{"formula": "the gas-phase dissociative ionization e⁻ + LaCl3(thf) → LaCl2(thf)⁺ + Cl + 2 e⁻", "case": "thf: tetrahydrofuran", "xc": "B2GP-PLYP-D3(BJ)//ωB97X-D3(BJ)", "remark": "not checked against measurements", "thermodynamic threshold energy at 0 K [eV]": 10.52}
{"formula": "monoclinic Ga2O3", "case": "P_O, O site type: 3 × Ga at mean 1.91 Å, spin polarization 1 μB at q = +2 and 0 μB at q = +1, metastable minimum used for q = +1", "xc": "DFT-HSE06", "remark": "one charge is never the lowest (negative U)", "mass-weighted displacement ΔQ between charge states +2 and +1 [amu^½ Å]": 3.01, "largest atom displacement on changing charge state, +2/+1 [Å]": 0.19}
{"formula": "low-density amorphous InGaZnO4 (5.53 g/cm³)", "case": "nearest metal to an H on metal at an O vacancy holding one H (charge -1; with two electrons trapped on metals)", "xc": "r²SCAN ΔSCF", "remark": "not checked against measurements; a learned potential made the glass; some sites may ionize in a larger cell; some sites aren't minima in HSE06; most sites are probably less stable than at charge +1", "1σ of the In 3d CLS (N = 4 sites with In as that atom) [eV]": 0.13}
{"formula": "N diffusion along the coincidence interface of Rh(111) with Si-terminated 3C-SiC(111)", "case": "near-coincidence 4:3 cell, rotated through 30°, SiC layer under 0.7% and 0.7% in-plane strain", "xc": "DFT-PBEsol", "remark": "the same calculation in r2SCAN missed its lab check; an idealized interface", "substitutional nitrogen energy relative to the most stable nitrogen state there [eV]": 1.31, "interstitial N energy relative to the most stable N site there [eV]": 0.00}
{"formula": "alpha-quartz SiO2", "sg": "P3221", "case": "C on O's site next to interstitial K, charge +1, spin 1, about C1 symmetry, nucleus: Si with 3 O at 1.61 to 1.63 Å and 1 C at 1.82 Å, 1.82 Å from the atom with the most spin", "xc": "DFT-HSE06", "remark": "the isotropic part lacks core polarization", "²⁹Si Fermi contact term [MHz]": 33.0, "anisotropic ²⁹Si hyperfine constant b (A∥ = a + 2b) [MHz]": 1.65}
{"formula": "Ge-H oxidation step for SiGe in aqueous PAA (peracetic acid) modeled with the Ge(GeH3)(SiH3)2-H cluster", "case": "3 additional explicit water molecules, 1 M etchant, single-step oxidation", "xc": "PBE0-D3(BJ)/SMD//B3LYP-D4", "remark": "this method missed its lab check; B3LYP-D4 and ωB97M-V disagree, so the saddle may be misplaced; ωB97M-V's barriers for Ge and SiGe are far above those from measured etch rates", "Gibbs free energy barrier at 25 °C (largest rise from the reactants or any preceding minimum) [kJ/mol]": 90.7, "log10 of the reaction rate per bond in 1/s from the Eyring equation at 25 °C with 1 M etchant": -3.1}
{"formula": "amorphous indium gallium zinc oxide with an atomic ratio of In:Ga:Zn = 2:1:3", "case": "Zn atom (neighbours O at 1.95, 1.96 and 2.00 Å; H at 1.66 Å; nearest metal Zn at 2.76 Å; 1.66 Å from the defect) at an O vacancy holding one H (charge +1; as H on metal; the missing O was bonded to 1 Ga and 3 Zn; nearest metals Zn at 1.8 Å, Zn at 2.0 Å, Zn at 2.3 Å, Ga at 2.9 Å and Zn at 3.4 Å)", "xc": "DFT-r2SCAN", "remark": "not checked against measurements; a learned potential made the glass; without the cell's charged background, about 0.2 eV higher per unit of positive charge; with the core hole its sign may differ", "initial-state ΔBE(Zn 1s) vs. the Zn mean in the defect-free film [eV]": 0.18, "initial-state zinc 1s core-electron binding energy minus that of the same atom without the defect [eV]": 0.53}
{"formula": "a-InGaO (In:Ga = 2:1)", "case": "In atom (bonded to 6 O; 3.72 Å from the defect) at an O vacancy holding one H (charge +1; as H on metal; the missing O was bonded to 1 In and 2 Ga; nearest metals Ga at 1.9 Å, Ga at 2.5 Å, In at 2.6 Å, In at 2.9 Å and Ga at 3.6 Å)", "xc": "DFT-r2SCAN", "remark": "such values missed their lab check, which had only other elements; a learned potential made the glass", "¹¹⁵In quadrupole coupling C_Q (eQV_zz/h) [MHz]": 165, "ηQ": 0.63}